Calculated properties

Formula & System & Theory & Remark & Result \\
\hline
bond-breaking step N2H4* → NH2NH* + hydrogen adatom on ruthenium (0001) with a preadsorbed NH density of 5.9 nm⁻² & slab cell with a surface area of 1.02 nm² & r2SCAN+rVV10//rev-vdW-DF2 & not checked against measurements & reaction energy relative to isolated adsorbed species, without coadsorbate interactions -0.63 eV \\
bond cleavage in NH2NH* yielding NH2N* and H* on the Mo/N-terminated (001) facet of β-phase Mo2N & - & optB88-vdW//rev-vdW-DF2 & not checked against measurements & reaction energy relative to isolated adsorbed species, without coadsorbate interactions -0.04 eV \\
methylated amorphous SiO2 (a model of SiOCH), with 2.8 Si-CH3 and 1.4 OH per nm² & reaction OH* + FC6H4NH2 → C6H5FN* + H2O, 1.45 nm² cell & optB88-vdW//r2SCAN+rVV10 & not checked against measurements; one patch of a glass that a learned potential made; the slab may have a lower form & reaction energy from the separated reactants to the adsorbed products -0.39 eV; reaction energy from the separated reactants to the separated products 0.04 eV; desorption energy of the gaseous by-product 0.43 eV \\
Cu(100) with 8.9 F per nm² on its terrace & etch step *CuF + *F → CuF2(g) (the Cu is an adatom, and takes F from the terrace), 1.01 nm² cell & r2SCAN+rVV10 & not checked against measurements & reaction energy excluding product desorption -0.59 eV \\
W(110) with 0.9 I/nm² on the terrace & etch step *WI2 + *I → WI3(g) (the W is an adatom, and takes I from the terrace), 1.13 nm² slab cell & rev-vdW-DF2//r2SCAN+rVV10 & not checked against measurements; other bonds change too; the open-shell product is less sure & ΔEr for forming the separated products 7.55 eV; product desorption energy 7.25 eV \\
amorphous HfO2 with 6.7 OH per nm² & reaction O-H* + Hf(OtBu)4 → O-Hf(OtBu)3* + tBuOH (Hf(OtBu)4 = tetrakis(tert-butoxo)hafnium) at a full inhibitor layer of butanethiol (bound by BuSH + OH* → C4H9S* + H2O; 3.3 per nm²), less one molecule per cell,, 1.19 nm² cell & optB88-vdW//r2SCAN+rVV10 & not checked against measurements; one patch of a glass that a learned potential made; the separated products may be too high & reaction energy from the separated reactants to the separated products -0.93 eV \\
otherwise H-covered Si(001)-(2×1) with SB steps (rebonded) & reaction SiH3* + H* → SiH2* + H2(g) (elimination from an adsorbed fragment; the group's H leaves with the other site's H) at two neighbouring rebonded atoms at a step's foot (Si-SiH3 and Si-H), in-plane supercell area 4.73 nm² & HSE06-D3(BJ)//r2SCAN+rVV10 with a CCSD(T) cluster correction & not checked against measurements & ΔE to the non-interacting products (reaction energy) 1.33 eV; surface reaction energy excluding product desorption 1.26 eV; desorption energy of the gaseous product 0.07 eV \\
bare Mo(110) slab & reaction Mo(CO)6 → Mo(CO)5* + CO* at a full inhibitor layer of ethanethiol (bound by EtSH → C2H5S* + ½ H2; 5.9 per nm²), less one molecule per cell,, in-plane cell area 1.54 nm² & rev-vdW-DF2//r2SCAN+rVV10 & not checked against measurements; the inhibitors move aside, over an unknown barrier & reaction energy from the separated reactants to the adsorbed products -1.29 eV \\